{"compound": "rhodium aluminide (RhAl)", "space_group": "#221", "system": "randomly located oxygen interstitial defects (O_i), c = 2.8/100 per lattice site", "method": "GGA-PBEsol", "D_calc [g cm⁻³]": 8.06, "volume dilatation referred to a perfect lattice of as many sites (uncertain by no less than 0.5 percentage points) [%]": 2.7}
{"compound": "t-phase HfO2 (P42/nmc) with 3.12% Be (cation-site basis) and 1.56% compensating O vacancies (O-site basis)", "system": "in-plane cell vectors of the polar phase's (111) plane scaled by 0% biaxial strain, own orientation of lowest energy, one special quasi-random Hf31BeO63 cell", "method": "r2SCAN+rVV10", "remark": "the tetragonal cell is distorted, and is tetragonal only on average", "density (ρ) [g cm⁻³]": 10.260, "effective frequency of the polar phonons [cm^-1]": 206}
{"compound": "t-phase ZrO2 (P42/nmc) with 3.12% Sr (cation-site basis) and 1.56% compensating O vacancies (O-site basis)", "system": "in-plane cell vectors of the polar phase's (111) plane scaled by +1% biaxial strain, own orientation of lowest energy, one special quasi-random Zr31SrO63 cell", "method": "r2SCAN+rVV10", "density (ρ) [g cm⁻³]": 5.946, "effective frequency of the polar phonons [cm^-1]": 203}
{"compound": "HfO2 with the monoclinic P21/c structure, Y acceptors on 6.25% of the cation sublattice, O-site vacancies (1.56%) providing charge compensation", "system": "in-plane cell vectors of the polar phase's (111) plane scaled by +2% biaxial strain, own orientation of lowest energy, one special quasi-random Hf30Y2O63 cell", "method": "r2SCAN+rVV10", "density (ρ) [g cm⁻³]": 10.124, "effective frequency of the polar phonons [cm^-1]": 335}
{"compound": "wurtzite ZnO with Mg on 16.7% of the cation sites", "system": "(0001) film at +3% biaxial strain, one quasi-random Zn40Mg8O48 cell", "method": "r2SCAN+rVV10", "density (ρ) [g cm⁻³]": 5.170, "effective polar phonon frequency perpendicular to c [cm^-1]": 402, "effective polar phonon frequency along c [cm^-1]": 353}
{"compound": "t-phase Hf0.5Zr0.5O2 (P42/nmc) with 6.25% La (cation-site basis) and 1.56% compensating O vacancies (O-site basis)", "system": "in-plane cell vectors of the polar phase's (001) plane scaled by -3% biaxial strain, own orientation of lowest energy, one special quasi-random Hf15Zr15La2O63 cell", "method": "r2SCAN+rVV10", "remark": "the tetragonal cell is distorted, and is tetragonal only on average", "density (ρ) [g cm⁻³]": 8.320, "effective frequency of the polar phonons [cm^-1]": 208}
{"compound": "monoclinic (P21/c) ZrO2", "system": "clamped to the polar phase's (001) plane at -3% biaxial strain, in its own lowest orientation", "method": "r2SCAN+rVV10", "density (ρ) [g cm⁻³]": 6.085, "effective frequency of the polar phonons [cm^-1]": 376}
{"compound": "tetragonal (P42/nmc) Hf0.5Zr0.5O2 with Mg on 3.12% of the cation sites and compensating vacancies on 1.56% of the O sites", "system": "clamped to the polar phase's (001) plane at -1% biaxial strain, in its own lowest orientation, one quasi-random Zr16Hf15MgO63 cell", "method": "r2SCAN+rVV10", "density (ρ) [g cm⁻³]": 8.158, "effective frequency of the polar phonons [cm^-1]": 194}
{"compound": "MoOF4 as a crystalline solid", "system": "structural motif: chains, space group: P21/c, formula units per primitive cell: 8", "method": "rev-vdW-DF2", "D_calc [g cm⁻³]": 3.412, "unit-cell length along the unique axis [Å]": 17.022, "lowest Γ-point optical phonon wavenumber [cm^-1]": 19}
{"compound": "solid Zn2(C7H12NS2)4 (C7H12NS2 has SMILES S=C([S-])N1CCCCCC1)", "system": "molecular crystal, space group P21/c, 2 formula units per primitive cell", "method": "rev-vdW-DF2", "D_calc [g cm⁻³]": 1.583, "unit-cell length along the unique axis [Å]": 10.237}
{"compound": "solid Ca(C9H19N4)2 (C9H19N4 has SMILES CC(=CC(C)=NN(C)C)[N-]N(C)C)", "system": "crystalline molecular solid, P21/c symmetry, primitive-cell Z = 4", "method": "rev-vdW-DF2", "D_calc [g cm⁻³]": 1.178, "unit-cell length along the unique axis [Å]": 8.445}
{"compound": "ferroelectric orthorhombic (Pca2_1) HfO2 with 3.12% uncompensated oxygen vacancies (per O site)", "system": "epitaxial (111) film, in-plane biaxial strain of 0%, Hf32O62 supercell", "method": "r2SCAN+rVV10", "density (ρ) [g cm⁻³]": 10.561, "effective frequency of the polar phonons [cm^-1]": 315}